Calculated properties

DFT (r2SCAN) gives Mg3Sn5 in Pmmm (remark: doubtful) a DOS within ~0.2 eV of EF of 0.430 states/eV per atom. DFT (LDA) gives AgC4P3 in Ima2, No. 46 (remark: doubtful: the gap is so narrow that the bands may be crossed or inverted) a calculated smallest valence-to-conduction band gap at the same k-point of 0.033 eV. DFT-PBEsol gives In3Sc5 in C2/m, No. 12 a crystal density of 5.130 g/cm^3, a mean NN distance of 2.936 angstrom, a lattice constant a of 8.437 angstrom, a lattice parameter b of 14.64 angstrom, a unit-cell edge length c of 5.969 angstrom and a β (conventional cell) of 90.81 deg. DFT-PBEsol predicts that YBiO3 in P-3m1 has a formation energy per atom of -2.42 eV atom⁻¹. DFT (r2SCAN) predicts that NiPd2Ti5Si8 in Pm, No. 6 (under biaxial strain of +2% in the (001) plane) has a V/N of 14.7 Å³ per atom. DFT-PBEsol gives AlNb3Hf2N6 in Amm2, No. 38 a V/N of 10.5 Å³ per atom. DFT-PBEsol predicts that InZnPS in R3m, No. 160 has a bulk modulus of 69 GPa. DFT (r2SCAN) gives GdLa6Se8 in Fm-3m, No. 225 (-3.6% biaxial strain parallel to (001), zero out-of-plane strain) a DOS within ~0.4 eV of EF of 0.496 states/eV per atom, a spin polarisation of the electronic states near the Fermi level of -0.82 %, a largest single-site spin moment (m_max) of 7.113 Bohr magnetons, an E_strain of 45.42 meV per atom and an average in-plane stress (σxx + σyy)/2 (tensile > 0) of -7.560 GPa. DFT-PBEsol gives TiMg2SiN4 in Pmc21, No. 26 an energy relative to the Pmn21 ordering of -13.66 meV per atom. MACE-MPA-0 (machine-learned potential) gives PtCu3Al in Imm2 (remark: without LO-TO splitting) a highest-frequency Γ mode without LO–TO splitting of 283 cm^-1. optB88-vdW predicts that CoFeRu4Sc6 in P4/mmm, No. 123 (+2% [100] uniaxial strain) has a DOS within ~0.4 eV of EF of 0.852 states/eV per atom, a spin polarisation of the electronic states near the Fermi level of -22.71 % and a largest single-site spin moment (m_max) of 1.542 Bohr magnetons. DFT-PBEsol predicts that Zr4CrFe3 in P4/mmm has a net magnetic moment μ of 0.15 μB/atom. hybrid DFT (HSE06) gives Ag2Pt3Ti in Cmmm, No. 65 (remark: without LO-TO splitting) a highest-frequency Γ mode without LO–TO splitting of 233 cm^-1. DFT-PBEsol gives HgZn2Te3 in P1, No. 1 a calculated bandgap of 0.22 eV. PBEsol+DMFT predicts that CoRuMn14 in P4/mmm, No. 123 has a calculated bandgap of 0.00 eV. hybrid DFT (HSE06) predicts that TiHfGe2O8 in Imm2, No. 44 (under biaxial strain of -0.75% in the (001) plane) has a V/N of 10.2 Å³ per atom. CHGNet 0.3.0 (machine-learned potential) predicts that Sr3MoO6 in P21/c (-1% biaxial strain in the (100) plane) has a V/N of 15.1 Å³ per atom. DFT-PBEsol predicts that Al5NiAgBa in C2/c, No. 15 has a formation energy per atom of -0.35 eV atom⁻¹. PET-OMAD-S+D3(BJ) (machine-learned potential) gives Mo2ZrS8 in P-3m1, No. 164 (remark: doubtful: the cell is unstable against strain in DFT) a polycrystalline shear modulus in the Voigt-Reuss-Hill approximation of 10.21 GPa, a modulus of elasticity (Hill average) of 27.79 GPa, an elastic stiffness coefficient c11 of 64.22 GPa, an elastic stiffness coefficient c12 of 52.66 GPa, an elastic stiffness coefficient c13 of 20.03 GPa and an elastic stiffness coefficient c33 of 30.24 GPa. PET-OMat-S (machine-learned potential) predicts that Cd2SbPO6 in Cmcm, No. 63 (remark: without LO-TO splitting) has a highest-frequency Γ mode without LO–TO splitting of 1090 cm^-1. PET-OMat-S (machine-learned potential) gives Sr2Cu2SnSe5 in C2/m a polycrystalline shear modulus in the Voigt-Reuss-Hill approximation of 16.26 GPa, a modulus of elasticity (Hill average) of 43.80 GPa, a polycrystalline Poisson's ratio ν (Hill average) of 0.347, a polycrystalline P-wave velocity of 3.521 km/s, a S-wave velocity of the polycrystalline material of 1.706 km/s and a Debye characteristic temperature from elastic data of 197.2 K. r²SCAN+rVV10 gives SnHf2SSe5 in P3m1, No. 156 (under biaxial strain of -1% in the (0001) plane) an electron band mass of 0.42 m_0. LAK predicts that BaCuPSe4 in I-4 has an orientationally averaged effective hole mass (harmonic average) of 0.872 m_0. hybrid DFT (HSE06) predicts that PdHf2N in Cmcm, No. 63 has a V/N of 15.0 Å³ per atom.